Computed values

According to r2SCAN+SOC, Zr substituting for Sc (12-fold site) in Sc5Pd2Au (I4/mcm) (1 in 20) has an electronic density of states near the Fermi level (within about 0.4 eV) of 1.037 states/eV per atom.
According to PET-MAD-S 1.6 (machine-learned potential), the (100) surface of CaPdCuGa2 (I-4m2) (8.5 Å film) has a γ_surf of 1.07 J/m2.
At the r2SCAN level, the rhombohedral ZnInAsTe (11-20) surface (#160) (thickness t = 6.4 Å) shows a valence band maximum below the vacuum level of 5.28 eV.
At the MACE-MPA-0 (machine-learned potential) level, Ir substituting for Rh in V7Rh (Im-3m) (1 in 4) shows a substitution energy E_sub of -0.75 eV.